First-principles data

When trigonal MgCd2Se2Te (No. 156) is calculated with HSE06, the calculated band gap is 1.30 eV.